nickel disilicide (NiSi2) [Fm-3m, no. 225], free-standing [110] NW (diameter 1.34 nm), wire stoichiometry Ni14Si27, 41 atoms in the 1D unit cell | DFT (r2SCAN) (remark: this method missed its lab check on elements' work functions) | work function 4.71 eV
WSi2 [I4/mmm], free-standing 0.82 nm diameter [110] nanowire, 18 atoms per repeat, as W6Si12 | DFT (r2SCAN) (remark: this method missed its lab check on elements' work functions; partly reconstructed from the ideal cut) | work function 4.67 eV
tantalum (Ta) [Im-3m, no. 229], free-standing [110] NW (diameter 1.33 nm), 36 atoms per unit cell | DFT (r2SCAN) (remark: this method missed its lab check on elements' work functions; magnetic here, unlike the bulk, perhaps spuriously) | work function 3.83 eV
Co grown pseudomorphically on Al(110), 2 monolayers | r2SCAN+rVV10 | work function 3.98 eV | shortest distance from the first layer to substrate Al 2.42 Å | magnitude of the top layer's Hirshfeld spin moment per atom 1.97 μB | top layer's d-band centre relative to the Fermi level -1.71 eV
RhAl [Pm-3m], free-standing 0.49 nm diameter [110] nanowire, 6 atoms per repeat, as Al3Rh3 | RPBE on rescaled r2SCAN geometries (remark: this method missed its lab check on elements' work functions; counted from a Fermi level inside its gap) | work function 4.29 eV
one Cr atom on free-standing pristine graphene, where it lands, in a periodic sheet of 72 atoms | r2SCAN+rVV10 | work function (on the atom's side) 4.05 eV
an adlayer of atomic Ir on Si-terminated IrSi(011) (axes b < a < c), 1.57 nm² cell | rev-vdW-DF2 (remark: at best metastable in rev-vdW-DF2; lies above a mixture of thinner and denser layers in rev-vdW-DF2; may be far too high, as forms that rebuild the surface were set aside) | work function (15.3 per nm²) 5.55 eV | mean Bader charge per adsorbate (15.3 per nm²) -0.28 e
layer of atomic hydrogen adsorbed on silicon-terminated C49-TiSi2(021) (cell axes ordered a < c < b), slab cell with a surface area of 1.36 nm² | rev-vdW-DF2 | work function (11.1 per nm²) 4.53 eV | mean Bader charge per adsorbate (11.1 per nm²) -0.62 e | work function (13.3 per nm²) 4.53 eV | mean Bader charge per adsorbate (13.3 per nm²) -0.61 e | work function (14.7 per nm²) 4.50 eV | mean Bader charge per adsorbate (14.7 per nm²) -0.61 e
pseudomorphic Pd on Nb(100), 3 monolayers | r2SCAN+rVV10 | work function 4.49 eV | shortest distance from the first layer to substrate Nb 2.68 Å | Bader charge per atom of the first layer -0.64 e | magnitude of the top layer's Hirshfeld spin moment per atom 0.00 μB | top layer's d-band centre relative to the Fermi level -1.53 eV
an adlayer of atomic N on Si-terminated TiSi(210) (axes b < c < a), 0.97 nm² cell | rev-vdW-DF2 (remark: the surface itself rearranges; lies above a mixture of thinner and denser layers in rev-vdW-DF2; may be far too high, as forms that rebuild the surface were set aside) | work function (12.3 per nm²) 5.18 eV | mean Bader charge per adsorbate (12.3 per nm²) -1.79 e
H adsorbed on clean Al(100), coverage 12.6 nm⁻², 1.27 nm² slab cell | RPBE//r2SCAN+rVV10 (remark: r2SCAN+rVV10 missed its lab check on level shifts) | work function 4.11 eV | change in work function from the unmodified surface -0.13 eV
adlayer of Cp on Sc/Si-terminated ScSi(010) (axes c < a < b), slab cell with a surface area of 1.6 nm² | rev-vdW-DF2 (remark: a forced packing, past saturation; lies above a mixture of thinner and denser layers in rev-vdW-DF2) | work function (5.0 per nm²) 4.59 eV | mean Bader charge per adsorbate (5.0 per nm²) -0.63 e
Me-amd overlayer on the mixed Al/Ni-terminated (110) face of NiAl, 0.94 nm² cell, Me-amd: N,N'-dimethylacetamidinate | rev-vdW-DF2 | work function (1.1 per nm²) 3.58 eV | mean Bader charge per adsorbate (1.1 per nm²) -0.90 e | work function (2.1 per nm²) 2.89 eV | mean Bader charge per adsorbate (2.1 per nm²) -0.94 e | work function (3.2 per nm²) 2.52 eV | mean Bader charge per adsorbate (3.2 per nm²) -0.89 e
an adlayer of SiH on Ru/Si-terminated CsCl-type RuSi(110), 0.97 nm² cell | rev-vdW-DF2 (remark: the surface itself rearranges) | work function (6.2 per nm²) 4.65 eV | mean Bader charge per adsorbate (6.2 per nm²) 0.26 e | work function (10.3 per nm²) 4.63 eV | mean Bader charge per adsorbate (10.3 per nm²) 0.20 e | work function (12.3 per nm²) 4.65 eV | mean Bader charge per adsorbate (12.3 per nm²) 0.21 e
Cl adsorbed on clean Mo(100), coverage 15.2 nm⁻², 0.79 nm² slab cell | r2SCAN+rVV10 (remark: a rebuilt layer, which a real surface needn't reach; r2SCAN+rVV10's magnetism here may be an artefact; this method missed its lab check on level shifts) | work function 5.69 eV | change in work function from the unmodified surface 1.54 eV
pseudomorphic Nb on Pt(110), 2 monolayers | r2SCAN+rVV10 (remark: the program warned about an electronic state; the slab's magnetism may be an artefact) | work function 3.85 eV | shortest distance from the first layer to substrate Pt 2.71 Å | Bader charge per atom of the first layer 0.82 e | magnitude of the top layer's Hirshfeld spin moment per atom 0.33 μB | top layer's d-band centre relative to the Fermi level 0.76 eV
nickel monosilicide (NiSi) [Pnma, no. 62], free-standing (100) slab, 1.79 nm thick,, 28 atomic planes, both surfaces ending in Si 0.87 Å above the adjacent Ni plane as cut | DFT (r2SCAN) (remark: this method missed its lab check on elements' work functions) | work function 4.93 eV
an adlayer of atomic Cl on Al-terminated Al3Ti(110), 1.4 nm² cell | rev-vdW-DF2 (remark: the surface itself rearranges; may be far too high, as forms that rebuild the surface were set aside) | work function (10.0 per nm²) 5.12 eV | mean Bader charge per adsorbate (10.0 per nm²) -0.83 e | work function (11.4 per nm²) 5.42 eV | mean Bader charge per adsorbate (11.4 per nm²) -0.84 e | work function (12.9 per nm²) 5.91 eV | mean Bader charge per adsorbate (12.9 per nm²) -0.83 e
overlayer of Br atoms on HfSi(210) (Si termination, b < c < a), slab cell with a surface area of 1.07 nm² | rev-vdW-DF2 | work function (0.9 per nm²) 4.91 eV | mean Bader charge per adsorbate (0.9 per nm²) -0.58 e | work function (1.9 per nm²) 5.25 eV | mean Bader charge per adsorbate (1.9 per nm²) -0.55 e | work function (2.8 per nm²) 5.56 eV | mean Bader charge per adsorbate (2.8 per nm²) -0.54 e
an adlayer of atomic Rh on Si-terminated MnP-type RhSi(011) (axes b < a < c), 1.58 nm² cell | rev-vdW-DF2 (remark: the surface itself rearranges) | work function (12.6 per nm²) 4.91 eV | mean Bader charge per adsorbate (12.6 per nm²) -0.33 e | work function (17.7 per nm²) 5.07 eV | mean Bader charge per adsorbate (17.7 per nm²) -0.31 e | work function (20.2 per nm²) 5.11 eV | mean Bader charge per adsorbate (20.2 per nm²) -0.25 e
coherently strained Ru film on a WS2 monolayer, 1 ML film | r2SCAN+rVV10 | work function 4.91 eV | shortest distance from the first layer to substrate S 2.28 Å | Bader charge per atom of the first layer 0.21 e | magnitude of the top layer's Hirshfeld spin moment per atom 1.26 μB | top layer's d-band centre relative to the Fermi level -1.38 eV
gold (Au) [Fm-3m, no. 225], free-standing (111) slab, 1.91 nm thick,, thickness of 8 atomic planes | PBEsol on rescaled r2SCAN geometries (remark: this method missed its lab check on elements' work functions) | work function 5.29 eV
an adlayer of atomic I on Si-terminated PtSi(011) (axes b < a < c), 1.58 nm² cell | rev-vdW-DF2 | work function (7.6 per nm²) 4.96 eV | mean Bader charge per adsorbate (7.6 per nm²) -0.31 e | work function (10.1 per nm²) 4.72 eV | mean Bader charge per adsorbate (10.1 per nm²) -0.16 e
Co grown pseudomorphically on Ir(100), 3 monolayers | r2SCAN+rVV10 | work function 4.10 eV | shortest distance from the first layer to substrate Ir 2.59 Å | Bader charge per atom of the first layer 0.22 e | magnitude of the top layer's Hirshfeld spin moment per atom 2.03 μB | top layer's d-band centre relative to the Fermi level -1.88 eV
an adlayer of EtCp on Rh(111), 1.01 nm² cell | rev-vdW-DF2 (remark: a forced packing, past saturation) | work function (4.0 per nm²) 3.21 eV | mean Bader charge per adsorbate (4.0 per nm²) -0.32 e
one Na atom on free-standing graphene with a divacancy whose 4 rim atoms are replaced by N and O in turn, where it lands, in a periodic sheet of 70 atoms | r2SCAN+rVV10 | work function (on the atom's side) 3.26 eV
one Ti atom on free-standing monolayer 1T-TiS2 with two S vacancies, one in each face and as close as they can be, where it lands, in a periodic sheet of 46 atoms | r2SCAN+rVV10 | work function (on the atom's side) 4.99 eV
ruthenium aluminide (RuAl) [Pm-3m, no. 221], free-standing (110) slab, 1.05 nm thick,, 5 atomic planes, ordered array of 7.9 Cl adatoms per nm² on the upper surface | PBEsol on rescaled r2SCAN geometries (remark: this method missed its lab check on elements' work functions) | work function (mean of the top and bottom faces) 4.73 eV
adsorbed layer of C atoms on Si-terminated tetragonal MoSi2(112), slab cell with a surface area of 1.24 nm² | rev-vdW-DF2 (remark: the surface itself rearranges; at best metastable in rev-vdW-DF2) | work function (8.1 per nm²) 4.79 eV | mean Bader charge per adsorbate (8.1 per nm²) -2.12 e
CoSi(100) slab with Co/Si termination and a SiH adsorbate layer, slab cell with a surface area of 1.17 nm² | rev-vdW-DF2 (remark: the surface itself rearranges) | work function (13.7 per nm²) 4.58 eV | mean Bader charge per adsorbate (13.7 per nm²) 0.12 e | work function (14.5 per nm²) 4.55 eV | mean Bader charge per adsorbate (14.5 per nm²) 0.10 e
TiN(100) slab with N/Ti termination and a CH3C adsorbate layer, slab cell with a surface area of 1.07 nm² | rev-vdW-DF2 | work function (7.5 per nm²) 3.36 eV | mean Bader charge per adsorbate (7.5 per nm²) -0.21 e | work function (8.4 per nm²) 3.37 eV | mean Bader charge per adsorbate (8.4 per nm²) -0.21 e | work function (9.3 per nm²) 3.27 eV | mean Bader charge per adsorbate (9.3 per nm²) -0.20 e
pseudomorphic Rh on Cu(110), 2 monolayers | r2SCAN+rVV10 | work function 5.09 eV | shortest distance from the first layer to substrate Cu 2.61 Å | Bader charge per atom of the first layer -0.12 e | magnitude of the top layer's Hirshfeld spin moment per atom 0.47 μB | top layer's d-band centre relative to the Fermi level -1.98 eV